[SevenNet-l3i5 (machine-learned potential)] MgCdZnSe2S in P1, P1 order with 56% unlike pairs: VRH shear modulus G = 16.74 GPa, Young's modulus E in the Hill approximation = 45.21 GPa, maximum zone-centre vibrational frequency of the computational cell = 319.2 cm^-1, relative energy vs. C2 ordering = -0.097 meV/atom, isotropic Poisson ratio (VRH) = 0.351, speed of sound (longitudinal, polycrystalline) = 4.134 km/s
[PET-OMat-S (machine-learned potential)] Pb4Cd2Se5Te in P-3m1: VRH shear modulus G = 19.52 GPa, Young's modulus E in the Hill approximation = 51.46 GPa, second-order elastic constant C11 = 70.09 GPa, second-order elastic constant C12 = 35.02 GPa, second-order elastic constant C13 = 36.41 GPa, second-order elastic constant C33 = 68.93 GPa
[MACE-MPA-0 (machine-learned potential)] GeSiO4 in Cmmm, on the lattice of SnSiO4: VRH shear modulus G = 103.0 GPa, Young's modulus E in the Hill approximation = 231.8 GPa, isotropic Poisson ratio (VRH) = 0.125, speed of sound (longitudinal, polycrystalline) = 7.339 km/s, speed of sound (shear waves, polycrystal) = 4.803 km/s, Debye temperature ΘD from the average sound velocity = 722.2 K
[PET-OMat-S (machine-learned potential)] La4PdPS2 in P2/m: VRH shear modulus G = 26.49 GPa, Young's modulus E in the Hill approximation = 70.74 GPa, isotropic Poisson ratio (VRH) = 0.335, speed of sound (longitudinal, polycrystalline) = 4.267 km/s, speed of sound (shear waves, polycrystal) = 2.124 km/s, Debye temperature ΘD from the average sound velocity = 237.2 K
[SevenNet-l3i5 (machine-learned potential)] Lu2Re2C3 in C2/m: VRH shear modulus G = 70.22 GPa, Young's modulus E in the Hill approximation = 184.2 GPa, isotropic Poisson ratio (VRH) = 0.311, speed of sound (longitudinal, polycrystalline) = 4.392 km/s, speed of sound (shear waves, polycrystal) = 2.300 km/s, Debye temperature ΘD from the average sound velocity = 321.2 K
[MACE-MPA-0 (machine-learned potential)] SrMg2Zn6 in Immm: VRH shear modulus G = 17.62 GPa, Young's modulus E in the Hill approximation = 45.60 GPa, isotropic Poisson ratio (VRH) = 0.294, speed of sound (longitudinal, polycrystalline) = 3.609 km/s, speed of sound (shear waves, polycrystal) = 1.950 km/s, Debye temperature ΘD from the average sound velocity = 234.7 K
[PET-OMat-S (machine-learned potential)] AgAuCu3In in P3m1: VRH shear modulus G = 19.16 GPa, Young's modulus E in the Hill approximation = 54.38 GPa, second-order elastic constant C11 = 172.4 GPa, second-order elastic constant C12 = 92.56 GPa, second-order elastic constant C13 = 71.63 GPa, second-order elastic constant C33 = 190.7 GPa
[SevenNet-0 (machine-learned potential)] Ge3Nb3N4O6 in Amm2: VRH shear modulus G = 48.50 GPa, Young's modulus E in the Hill approximation = 129.6 GPa, isotropic Poisson ratio (VRH) = 0.336, speed of sound (longitudinal, polycrystalline) = 5.966 km/s, speed of sound (shear waves, polycrystal) = 2.962 km/s, Debye temperature ΘD from the average sound velocity = 430.2 K
[PET-MAD-S 1.6 (machine-learned potential)] WMoAuAl5 in Pmm2: VRH shear modulus G = 88.00 GPa, Young's modulus E in the Hill approximation = 220.8 GPa, isotropic Poisson ratio (VRH) = 0.255, speed of sound (longitudinal, polycrystalline) = 5.646 km/s, speed of sound (shear waves, polycrystal) = 3.238 km/s, Debye temperature ΘD from the average sound velocity = 433.0 K
[PET-OMat-S (machine-learned potential)] LiLuNiPb in F-43m: VRH shear modulus G = 48.74 GPa, Young's modulus E in the Hill approximation = 120.9 GPa, second-order elastic constant C11 = 126.0 GPa, second-order elastic constant C12 = 53.63 GPa, second-order elastic constant C44 = 59.50 GPa, isotropic Poisson ratio (VRH) = 0.241
[LDA] BaYMn4P4 in P4/mmm (remark: doubtful): VRH shear modulus G = 67.12 GPa, Young's modulus E in the Hill approximation = 170.0 GPa, second-order elastic constant C11 = 250.8 GPa, second-order elastic constant C12 = 74.91 GPa, second-order elastic constant C13 = 85.56 GPa, second-order elastic constant C33 = 138.0 GPa
[PET-OMat-S (machine-learned potential)] AgCuAuSn in Pmmm: VRH shear modulus G = 15.26 GPa, Young's modulus E in the Hill approximation = 43.30 GPa, isotropic Poisson ratio (VRH) = 0.419, speed of sound (longitudinal, polycrystalline) = 3.104 km/s, speed of sound (shear waves, polycrystal) = 1.161 km/s, Debye temperature ΘD from the average sound velocity = 150.1 K
[PET-OMat-S (machine-learned potential)] Ti2Ir2Co2CdGa in P-4m2: VRH shear modulus G = 54.48 GPa, Young's modulus E in the Hill approximation = 149.1 GPa, second-order elastic constant C11 = 276.8 GPa, second-order elastic constant C12 = 103.0 GPa, second-order elastic constant C13 = 181.4 GPa, second-order elastic constant C33 = 212.8 GPa
[AM05] YAuTe2 in P-3m1 (remark: doubtful: the cell is unstable against strain in DFT): VRH shear modulus G = 18.12 GPa, Young's modulus E in the Hill approximation = 50.05 GPa, second-order elastic constant C11 = 91.94 GPa, second-order elastic constant C12 = 50.65 GPa, second-order elastic constant C13 = 58.73 GPa, second-order elastic constant C33 = 117.0 GPa
[MACE-MPA-0 (machine-learned potential)] InGa4P3Sb2 in Imm2: VRH shear modulus G = 29.25 GPa, Young's modulus E in the Hill approximation = 75.69 GPa, isotropic Poisson ratio (VRH) = 0.294, calculated Vickers hardness (empirical relation) = 4.417 GPa, speed of sound (longitudinal, polycrystalline) = 4.568 km/s, speed of sound (shear waves, polycrystal) = 2.468 km/s
[rev-vdW-DF2] CO in Fm-3m: VRH shear modulus G = 118.4 GPa, Young's modulus E in the Hill approximation = 290.3 GPa, total energy with respect to the P213 structure = 2506 meV/atom, speed of sound (longitudinal, polycrystalline) = 10.59 km/s, speed of sound (shear waves, polycrystal) = 6.299 km/s, Debye temperature ΘD from the average sound velocity = 1047 K; vs measured: CO (α, Pa-3): Debye temperature = 103.3 K (calorimetric, low-temperature limit)